First-principles data

Within a model fitted to full electron-phonon transport (PBEsol, on bands fitted to HSE06's, with spin-orbit coupling), TeS2 (C2) (carriers: electrons) is found to have an n-type PF_max (averaged over directions, model fitted to full electron-phonon matrix elements) of 3.4 μW/(cm K²).